TlCoNbSe3 [P21/m, #11] was studied in r2SCAN shifted to the HSE06 gap, where its lowest photon energy with direct absorption coefficient α_dir ≥ 10 μm⁻¹ equals 1.15 eV.
KSnVCl6 [P312, #149] was studied in r2SCAN+U+rVV10 shifted to the HSE06 gap, where its α_direct at λ = 589 nm equals 12 per μm.
C16H6O10Ti2 [I4122, #98] (at 300 K) was studied in r2SCAN+rVV10, where its cutoff frequency for 90% of the phonon heat transport in 100 nm grains equals 420 cm⁻¹.
Co4Ga3Sn [R-3m, #166] was studied in r2SCAN with spin–orbit coupling, where its anisotropy constant K equals -0.025 MJ/m³ and its E_MCA equals -0.0039 meV per magnetic atom.
Within DFT-r2SCAN, Fe4Al11 [P-1] is found to have a Bader partial charge averaged over Fe sites of -3.89 e.
Within DFT-r2SCAN, K2Na4Fe2O5 [P42/mnm] is found to have an antiferromagnetic ordering temperature of 47 K.
CrRu6Ir2 [C2/m] was studied in DFT-r2SCAN, where its Ir-site V_zz equals -3.44 ×10²¹ V/m² and its Ir quadrupolar asymmetry parameter η_Q equals 0.86.
Conduction-band electrons in ErIr3B2 [P6/mmm, #191] was studied in DFT-HSE06, where its Seebeck coefficient at 900 K and a carrier concentration of 1e+18 cm⁻³ equals -14 μV K⁻¹, its Seebeck coefficient at 900 K and a carrier concentration of 1e+19 cm⁻³ equals -14 μV K⁻¹, its Seebeck coefficient at 900 K and a carrier concentration of 1e+20 cm⁻³ equals -14 μV K⁻¹ and its Seebeck coefficient at 900 K and a carrier concentration of 1e+21 cm⁻³ equals -14 μV K⁻¹.
YMg4Pt2 [P42/mnm] was studied in DFT-r2SCAN, where its Pt-site V_zz equals 13.0 ×10²¹ V/m² and its Pt quadrupolar asymmetry parameter η_Q equals 0.58.
Within DFT-r2SCAN, Fe4NiPd2Pt2 [C2/m, #12] is found to have a Pt-site V_zz of -5.67 ×10²¹ V/m² and a Pt quadrupolar asymmetry parameter η_Q of 0.79.
Within r2SCAN with spin–orbit coupling, MnRu3 [Imm2] is found to have an orbital magnetic moment of manganese with spins along [1 0 −0.29] of 0.033 Bohr magnetons and a m_orb(Mn) for M ∥ b of 0.026 Bohr magnetons.
Within r2SCAN shifted to the HSE06 gap, Ba2YbTaO6 [R-3, #148] is found to have a zero-frequency electronic refractive index of 1.87, an ε_∞ of 3.50, a refractive index n (λ = 589 nm) of 1.89, a birefringence Δn at long wavelengths of 0.001, an optical birefringence at 589 nm of 0.001 and an Abbe value of 66.
Within DFT-r2SCAN, SrMgPt2In [I-4m2, #119] is found to have a Pt-site V_zz of -20.7 ×10²¹ V/m² and a Pt quadrupolar asymmetry parameter η_Q of 0.55.
Within DFT-r2SCAN, Ag4Au2Sn [C2/m, #12] is found to have an Au-site V_zz of -10.5 ×10²¹ V/m², an Au quadrupolar asymmetry parameter η_Q of 0.36, an Au quadrupolar coupling constant C_Q (absolute value) of 139 MHz and a highest-frequency Au NQR line of 71.1 MHz.
Within r2SCAN+U+rVV10, V3TeBr4Cl3 [P1] is found to have a m_h at 13° to [001] of 3.6 mₑ, a hole effective mass at 13° from the a* axis of 6.5 mₑ and a m_h* (11° from b*) of 21 mₑ.
Within r2SCAN+rVV10, Sn6TeSe5 [C2/m, #12] is found to have a Te-site V_zz of -1.94 ×10²¹ V/m² and a Te quadrupolar asymmetry parameter η_Q of 0.92.
Within r2SCAN+rVV10, LaO [P63/m, #176] is found to have a ρλ product along the least favorable axis of 115 ×10⁻¹⁶ Ω m².
Hf8C2O [C2/m, #12] was studied in DFT-r2SCAN, where its modulus of rigidity equals 77.4 GPa and its universal anisotropy index A^U equals 1.1.
Co2Ir [C2/m, #12] was studied in r2SCAN with spin–orbit coupling, where its orbital magnetic moment of iridium with spins along [−0.91 0 1] equals 0.112 Bohr magnetons and its m_orb(Ir) for M ∥ b equals 0.129 Bohr magnetons.
Within r2SCAN+rVV10, gold-197 Mössbauer spectra of EuAuSb [P63/mmc, #194] is found to have an Au quadrupole splitting of 3.66 mm/s, an Au-site V_zz of 34.5 ×10²¹ V/m² and an Au quadrupolar asymmetry parameter η_Q of 0.00.
Na2UGeSe4 [P2/m] was studied in r2SCAN+rVV10, where its E_above_hull equals 38 meV per atom.
Within r2SCAN+rVV10, V5S8 [P312, #149] is found to have a lateral contraction ratio ν of 0.18 and a universal anisotropy index A^U of 0.70.
LaCo2Al [P63/mmc, #194] was studied in r2SCAN with spin–orbit coupling, where its orbital contribution to the La magnetic moment with spins oriented along the c axis equals 0.007 Bohr magnetons, its orbital contribution to the Al magnetic moment with spins oriented along the c axis equals -0.003 Bohr magnetons, its orbital moment μ_L of La for spins parallel to the a axis equals -0.015 Bohr magnetons and its orbital moment μ_L of Al for spins parallel to the a axis equals 0.002 Bohr magnetons.
Within DFT-r2SCAN, KLiSO4 [P63, #173] is found to have a single-axis rms displacement u_rms (K, 0 K) of 0.064 Å, a single-axis rms displacement u_rms (Li, 0 K) of 0.082 Å, a single-axis rms displacement u_rms (S, 0 K) of 0.046 Å and a single-axis rms displacement u_rms (O, 0 K) of 0.074 Å.